Relaxed structures from a DFT study of Ni on In's site at the P core of the perfect 60° dislocation in InP (F-43m)

They can include metastable forms and reference structures, such as a clean host or a free molecule. Learned potentials proposed many of the starting structures, and made any amorphous part.

The defect in the dipole's cell (In287NiP288, net moment 1 μB), relaxed in r2SCAN:
576
Lattice="19.6787 -20.5315 -0.9592 23.5939 20.5315 0.4259 0 0 16.707" pbc="T T T"
P 25.75 -0.472 -0.316
P 23.925 -3.848 -0.032
In 19.036 -2.972 -0.034
In 26.338 -2.99 -0.032
P 21.706 -7.255 0.139
In 24.114 -6.41 0.112
P 16.689 -3.874 0.064
P 31.577 -3.563 0.105
P 21.533 -17.535 0.193
In 23.989 -16.659 0.182
P 24.144 -14.089 0.225
In 26.593 -13.265 0.238
P 26.644 -10.672 0.21
In 21.779 -9.818 0.206
In 29.075 -9.797 0.239
P 29.089 -7.182 0.158
In 16.896 -6.42 0.211
In 31.518 -6.219 0.206
In 16.817 -16.688 0.251
P 16.956 -14.133 0.318
In 19.351 -13.244 0.251
P 19.379 -10.684 0.255
In 14.621 -9.862 0.376
P 14.543 -7.33 0.386
In 11.962 -3.042 0.393
In 34.213 -2.891 0.405
P 12.243 -10.723 0.513
In 9.784 -6.523 0.572
P 9.68 -4.004 0.647
P 42.199 -0.468 0.559
In 37.494 0.43 0.599
P 7.394 -7.303 0.715
P 35.017 -0.416 0.68
In 5.501 -2.895 0.817
P 38.01 2.953 0.751
In 33.448 4.058 0.926
In 35.857 7.291 0.87
P 6.396 -0.441 0.995
P 33.439 6.564 0.983
In 9.069 0.399 1.132
In 1.4 0.451 1.062
P 31.09 3.172 1.06
In 31.013 10.707 1.072
P 9.287 2.956 1.177
In 28.66 7.356 1.159
P 28.621 9.882 1.184
P 11.786 6.321 1.298
P 26.311 6.425 1.298
P 21.495 9.822 1.339
P 14.216 9.853 1.277
In 16.654 10.689 1.334
In 23.894 10.705 1.293
P 16.737 13.27 1.328
P 23.979 13.261 1.321
In 26.378 14.174 1.256
P 26.653 16.72 1.328
In 11.823 3.705 1.353
In 26.443 3.88 1.36
P 19.117 6.402 1.399
In 14.202 7.245 1.353
In 21.523 7.261 1.375
In 19.187 14.1 1.358
P 19.428 16.66 1.42
In 21.896 17.549 1.413
P 16.856 2.979 1.489
P 24.101 2.961 1.483
In 19.267 3.839 1.501
P 14.905 -0.511 1.63
P 29.314 -0.418 1.736
In 17.268 0.437 1.701
In 24.518 0.429 1.739
P 22.15 -0.459 1.765
In 22.654 -2.987 2.031
In 31.425 0.852 2.029
P 20.268 -3.845 2.07
P 27.674 -3.8 2.093
In 15.47 -3.007 2.126
In 30.118 -2.893 2.133
P 25.371 -7.244 2.213
In 20.482 -6.399 2.22
In 27.794 -6.379 2.231
P 17.95 -17.575 2.327
In 20.37 -16.663 2.281
P 20.53 -14.102 2.333
In 22.948 -13.234 2.311
P 22.992 -10.665 2.297
P 30.277 -10.705 2.346
In 18.19 -9.824 2.347
In 25.416 -9.822 2.291
P 18.102 -7.273 2.297
P 32.733 -7.15 2.319
In 15.811 -13.245 2.415
P 15.81 -10.705 2.45
P 13.17 -3.936 2.439
In 13.334 -6.469 2.463
In 35.209 -6.383 2.455
P 35.404 -3.806 2.499
In 11.032 -9.878 2.591
P 10.978 -7.36 2.635
In 37.93 -2.993 2.551
In 41.059 0.423 2.647
P 38.597 -0.489 2.676
In 6.282 -6.421 2.835
In 34.061 0.676 2.807
In 8.77 -3.132 2.87
In 36.955 3.913 2.852
P 37.017 6.439 2.94
P 6.376 -3.883 2.952
P 34.56 3.159 2.991
P 2.604 -0.434 3.116
In 5.137 0.432 3.082
In 32.256 7.381 3.083
P 32.21 9.895 3.144
P 5.522 2.988 3.216
In 29.914 4.045 3.16
P 29.867 6.554 3.234
In 8.019 3.785 3.274
P 8.117 6.377 3.295
In 27.447 10.732 3.286
P 27.484 13.269 3.343
P 9.595 -0.721 3.361
In 10.567 7.211 3.376
In 25.113 7.285 3.391
P 17.869 9.824 3.427
P 25.07 9.833 3.376
In 20.291 10.677 3.428
In 13.005 10.758 3.352
P 20.382 13.241 3.441
In 22.804 14.123 3.415
In 25.511 17.595 3.42
P 13.147 2.872 3.465
P 27.641 3.011 3.455
P 15.457 6.391 3.457
P 22.734 6.399 3.467
In 17.88 7.249 3.48
P 23.07 16.676 3.48
In 13.607 0.308 3.643
P 20.51 2.973 3.609
In 15.562 3.808 3.553
In 22.891 3.845 3.56
P 18.527 -0.445 3.83
In 20.907 0.431 3.821
In 28.069 0.501 3.786
P 25.748 -0.468 3.865
P 23.924 -3.845 4.145
In 19.034 -2.969 4.136
In 26.337 -2.987 4.145
P 16.686 -3.872 4.229
P 21.706 -7.252 4.315
P 29.088 -7.185 4.338
In 24.114 -6.409 4.29
P 31.576 -3.564 4.282
P 21.542 -17.538 4.357
In 16.82 -16.691 4.422
In 24.002 -16.677 4.352
P 24.147 -14.103 4.393
In 26.592 -13.271 4.423
In 19.352 -13.244 4.427
P 19.38 -10.684 4.431
P 26.644 -10.678 4.387
In 21.779 -9.815 4.382
In 29.075 -9.8 4.423
In 16.893 -6.417 4.381
In 31.517 -6.221 4.385
P 16.959 -14.137 4.488
In 14.616 -9.852 4.538
P 14.534 -7.318 4.534
P 11.469 -0.681 4.511
In 12.078 -3.134 4.606
In 34.213 -2.893 4.581
P 12.232 -10.704 4.659
P 42.211 -0.47 4.715
In 9.813 -6.62 4.774
In 37.496 0.426 4.77
P 7.401 -7.33 4.904
P 9.799 -4.131 4.912
P 35.018 -0.418 4.853
P 38.013 2.948 4.922
In 35.854 7.308 5.032
In 5.365 -2.926 5.072
In 33.448 4.062 5.099
In 1.416 0.45 5.202
P 31.092 3.172 5.233
P 33.439 6.569 5.153
P 6.084 -0.445 5.283
In 28.657 7.348 5.338
In 31.009 10.685 5.254
In 8.592 0.413 5.399
P 9.225 2.918 5.4
P 28.614 9.872 5.363
In 26.349 14.155 5.447
In 11.795 3.629 5.525
In 26.439 3.876 5.538
P 11.774 6.27 5.475
P 26.306 6.42 5.476
In 14.187 7.223 5.529
P 14.209 9.837 5.454
P 21.487 9.816 5.517
In 16.647 10.68 5.51
In 23.885 10.695 5.472
P 16.734 13.263 5.504
P 23.955 13.25 5.503
In 19.185 14.097 5.531
P 26.554 16.704 5.534
P 19.114 6.398 5.578
In 21.518 7.256 5.553
P 19.431 16.658 5.589
In 21.902 17.547 5.571
P 16.854 2.969 5.673
P 24.097 2.959 5.662
In 19.26 3.835 5.68
P 14.93 -0.53 5.814
P 29.315 -0.419 5.912
In 17.274 0.425 5.893
In 24.508 0.427 5.92
P 22.138 -0.459 5.951
P 20.264 -3.843 6.244
In 22.65 -2.987 6.207
In 31.427 0.851 6.205
P 27.672 -3.802 6.27
In 15.503 -3.007 6.318
In 30.118 -2.895 6.311
P 25.37 -7.25 6.39
In 20.478 -6.398 6.395
In 27.791 -6.381 6.409
P 17.951 -17.577 6.499
In 20.372 -16.67 6.453
P 20.53 -14.107 6.507
In 22.949 -13.239 6.483
P 22.989 -10.669 6.471
P 30.276 -10.726 6.524
In 18.187 -9.823 6.521
In 25.415 -9.83 6.471
P 18.097 -7.271 6.47
P 32.731 -7.16 6.495
In 15.812 -13.252 6.584
P 15.81 -10.713 6.607
In 35.207 -6.388 6.631
In 13.359 -6.523 6.655
P 13.236 -4.005 6.661
P 35.406 -3.81 6.674
In 37.933 -2.995 6.722
In 11.044 -9.929 6.776
P 11.007 -7.422 6.836
P 38.602 -0.492 6.846
In 41.066 0.42 6.81
In 6.279 -6.443 7.015
In 8.773 -3.178 7.037
In 34.065 0.675 6.981
In 36.957 3.909 7.019
P 6.373 -3.91 7.138
P 37.016 6.436 7.098
P 34.561 3.158 7.162
P 2.466 -0.432 7.33
In 29.913 4.035 7.334
In 32.254 7.364 7.26
P 32.212 9.875 7.323
In 4.931 0.465 7.363
P 5.485 2.994 7.416
P 29.864 6.544 7.411
P 9.515 -0.746 7.518
In 7.993 3.788 7.498
P 8.105 6.375 7.486
In 13.001 10.746 7.529
In 27.44 10.721 7.465
P 27.477 13.258 7.522
P 13.123 2.842 7.644
P 27.639 3.005 7.63
P 15.442 6.373 7.634
P 22.726 6.392 7.645
In 10.565 7.182 7.556
In 25.106 7.277 7.569
P 17.857 9.811 7.605
P 25.062 9.825 7.554
In 20.278 10.666 7.606
P 20.363 13.23 7.62
In 22.78 14.112 7.599
In 25.435 17.589 7.634
In 15.537 3.788 7.727
In 22.882 3.838 7.739
In 17.865 7.235 7.657
P 23.014 16.667 7.668
In 13.538 0.269 7.78
P 20.499 2.967 7.79
P 18.505 -0.45 8.036
P 25.746 -0.472 8.04
In 20.888 0.426 8.012
In 28.067 0.495 7.961
P 23.918 -3.848 8.321
In 19.047 -2.97 8.321
In 26.333 -2.991 8.322
P 16.706 -3.874 8.424
P 21.521 -17.534 8.542
In 23.978 -16.657 8.549
P 21.699 -7.255 8.491
P 29.088 -7.191 8.512
In 24.108 -6.411 8.465
P 31.578 -3.567 8.458
In 16.821 -16.692 8.599
P 24.138 -14.089 8.575
In 26.592 -13.282 8.622
In 19.35 -13.248 8.603
P 19.372 -10.686 8.608
P 26.643 -10.685 8.568
In 21.774 -9.82 8.558
In 29.074 -9.808 8.598
In 16.902 -6.42 8.565
In 31.516 -6.225 8.56
P 16.953 -14.134 8.668
In 14.633 -9.898 8.715
P 14.566 -7.374 8.711
In 12.051 -3.137 8.747
P 11.396 -0.684 8.684
P 12.252 -10.756 8.832
In 34.217 -2.893 8.756
In 9.812 -6.652 8.945
P 42.157 -0.472 8.909
In 37.507 0.428 8.945
P 35.026 -0.418 9.027
P 7.398 -7.353 9.081
P 9.795 -4.167 9.079
P 38.011 2.954 9.098
In 5.344 -2.936 9.247
In 35.862 7.264 9.207
In 33.447 4.048 9.274
P 33.438 6.553 9.329
In 1.338 0.463 9.428
P 31.09 3.16 9.407
In 31.008 10.664 9.43
P 6.005 -0.451 9.47
In 28.653 7.337 9.514
P 28.61 9.86 9.539
In 8.534 0.344 9.593
P 9.188 2.864 9.597
P 14.201 9.82 9.632
In 23.874 10.686 9.648
In 26.336 14.147 9.622
In 11.746 3.576 9.7
In 26.438 3.87 9.713
P 11.762 6.234 9.659
P 26.302 6.413 9.652
In 14.168 7.201 9.705
In 21.504 7.243 9.73
P 21.476 9.804 9.693
In 16.637 10.668 9.689
P 23.943 13.241 9.679
P 16.724 13.252 9.683
In 19.173 14.089 9.713
P 26.533 16.693 9.712
P 24.095 2.953 9.837
P 19.098 6.381 9.755
P 19.408 16.651 9.773
In 21.869 17.543 9.768
P 16.82 2.951 9.854
In 19.235 3.816 9.859
P 14.814 -0.542 10.053
P 22.14 -0.465 10.127
P 29.314 -0.424 10.087
In 17.192 0.401 10.081
In 24.509 0.422 10.096
P 20.263 -3.847 10.435
P 27.672 -3.804 10.444
In 22.65 -2.993 10.389
In 31.43 0.839 10.374
In 15.506 -3.001 10.499
In 30.118 -2.898 10.484
In 20.367 -16.669 10.643
P 22.987 -10.667 10.648
In 25.411 -9.824 10.643
P 25.368 -7.247 10.564
In 20.477 -6.402 10.577
In 27.791 -6.383 10.581
P 17.945 -17.575 10.682
P 20.526 -14.106 10.688
In 22.945 -13.237 10.668
P 30.272 -10.733 10.698
In 18.184 -9.825 10.703
P 18.095 -7.272 10.66
P 32.728 -7.164 10.672
In 15.81 -13.251 10.771
P 15.805 -10.711 10.812
In 13.37 -6.586 10.809
In 35.202 -6.391 10.809
P 13.264 -4.071 10.755
In 11.051 -9.991 10.937
P 35.399 -3.811 10.855
In 37.924 -2.995 10.91
P 11.024 -7.494 10.979
P 38.59 -0.49 11.034
In 41.051 0.423 11.015
In 6.266 -6.46 11.184
In 8.726 -3.194 11.164
In 34.068 0.672 11.155
In 36.956 3.908 11.204
P 6.337 -3.936 11.308
P 34.56 3.156 11.343
P 37.014 6.436 11.293
In 32.251 7.344 11.435
P 2.45 -0.436 11.512
In 29.912 4.023 11.51
P 32.209 9.852 11.499
In 4.922 0.465 11.59
P 5.467 2.997 11.588
P 29.859 6.531 11.587
In 27.432 10.711 11.638
In 7.995 3.708 11.741
P 8.105 6.328 11.67
In 10.548 7.17 11.732
In 25.102 7.271 11.744
P 25.055 9.818 11.728
In 12.996 10.74 11.705
P 27.465 13.244 11.694
P 9.227 -0.757 11.826
P 27.637 2.999 11.807
P 15.426 6.353 11.812
P 22.723 6.386 11.819
In 17.853 7.222 11.835
P 17.851 9.799 11.782
In 20.273 10.659 11.784
P 20.36 13.224 11.798
In 22.778 14.108 11.779
P 23.01 16.662 11.849
In 25.431 17.588 11.82
P 13.06 2.833 11.866
In 15.502 3.767 11.913
In 22.881 3.833 11.912
P 20.499 2.961 11.96
In 13.534 0.307 12.114
In 28.07 0.491 12.137
P 18.499 -0.456 12.196
P 25.749 -0.476 12.215
In 20.884 0.42 12.18
P 23.924 -3.85 12.499
In 19.032 -2.973 12.507
In 26.337 -2.994 12.498
In 24.112 -6.412 12.642
P 16.682 -3.869 12.617
P 31.576 -3.566 12.634
P 21.525 -17.538 12.727
In 23.984 -16.665 12.727
P 26.642 -10.676 12.738
In 21.776 -9.82 12.736
P 21.704 -7.256 12.669
P 29.088 -7.187 12.686
In 16.888 -6.417 12.748
In 31.516 -6.223 12.735
P 11.249 -0.949 12.728
In 16.818 -16.691 12.782
P 24.143 -14.091 12.755
In 26.595 -13.269 12.777
In 19.35 -13.247 12.782
P 19.376 -10.686 12.786
In 29.073 -9.802 12.767
In 12.063 -3.385 12.845
P 16.955 -14.136 12.85
In 14.617 -9.867 12.913
P 14.537 -7.333 12.928
In 34.212 -2.892 12.936
P 12.236 -10.728 13.042
In 9.808 -6.807 13.087
P 9.788 -4.341 13.112
P 42.177 -0.471 13.1
In 37.494 0.429 13.13
P 7.375 -7.395 13.245
P 35.016 -0.417 13.209
P 38.009 2.951 13.281
In 5.373 -2.805 13.379
In 35.858 7.287 13.4
In 33.449 4.053 13.455
P 33.439 6.559 13.512
P 6.233 -0.376 13.576
In 1.374 0.45 13.632
Ni 8.43 0.362 13.598
P 31.091 3.167 13.589
In 30.99 10.629 13.604
In 28.647 7.323 13.689
P 28.594 9.842 13.713
P 9.102 2.566 13.768
P 11.744 6.219 13.831
P 26.296 6.406 13.829
P 14.199 9.815 13.807
In 23.885 10.697 13.824
In 26.356 14.173 13.793
In 11.582 3.548 13.888
In 26.436 3.865 13.89
P 19.108 6.389 13.929
In 14.154 7.191 13.881
In 21.514 7.251 13.905
P 21.486 9.812 13.869
In 16.636 10.667 13.864
P 16.726 13.253 13.859
P 23.962 13.252 13.855
In 19.176 14.091 13.89
P 26.581 16.718 13.881
P 16.841 2.96 14.02
P 24.093 2.951 14.012
In 19.253 3.826 14.029
P 19.416 16.653 13.953
In 21.882 17.545 13.953
P 14.845 -0.517 14.25
In 17.23 0.415 14.249
P 22.144 -0.467 14.295
P 29.315 -0.421 14.265
In 24.512 0.42 14.268
P 20.267 -3.85 14.606
P 27.674 -3.803 14.622
In 22.653 -2.993 14.563
P 10.027 -0.794 14.605
In 31.426 0.848 14.56
P 25.371 -7.246 14.742
In 15.458 -3.007 14.683
In 30.119 -2.896 14.663
In 20.368 -16.665 14.819
In 22.947 -13.235 14.841
P 22.991 -10.666 14.826
In 25.415 -9.823 14.819
P 18.099 -7.274 14.831
P 32.732 -7.154 14.847
In 20.48 -6.404 14.752
In 27.793 -6.381 14.758
P 17.947 -17.574 14.862
P 20.529 -14.103 14.866
In 15.809 -13.248 14.948
P 30.277 -10.71 14.871
In 18.187 -9.825 14.879
P 15.807 -10.708 14.986
In 13.336 -6.502 15.03
In 35.207 -6.385 14.984
P 13.173 -3.97 15.031
P 35.402 -3.807 15.031
In 8.875 -3.139 15.111
In 37.927 -2.993 15.087
In 11.042 -9.928 15.154
P 10.991 -7.418 15.216
P 38.591 -0.489 15.212
In 41.052 0.424 15.192
In 6.3 -6.399 15.334
In 34.062 0.675 15.339
P 6.458 -3.86 15.386
In 36.955 3.911 15.383
P 34.56 3.158 15.523
P 37.015 6.438 15.474
In 32.255 7.362 15.618
P 2.559 -0.439 15.695
In 5.089 0.457 15.655
In 8.011 3.761 15.735
In 29.913 4.035 15.69
P 32.21 9.874 15.683
P 5.495 3.006 15.773
P 8.112 6.368 15.831
P 29.864 6.544 15.766
In 27.45 10.737 15.813
In 10.556 7.202 15.885
In 25.112 7.285 15.921
P 25.072 9.835 15.905
In 13.003 10.753 15.876
P 27.502 13.276 15.86
P 13.127 2.931 15.988
P 27.64 3.005 15.985
P 15.453 6.397 15.985
P 22.732 6.397 15.996
In 17.878 7.249 16.008
P 17.866 9.822 15.957
In 20.288 10.674 15.959
P 20.376 13.237 15.973
In 22.796 14.118 15.952
P 23.045 16.671 16.027
In 25.475 17.598 15.986
P 20.508 2.97 16.137
In 15.56 3.821 16.076
In 22.89 3.843 16.089
In 13.57 0.418 16.263
In 20.905 0.429 16.35
In 28.07 0.496 16.315
P 18.525 -0.451 16.36
P 11.189 -0.607 16.482
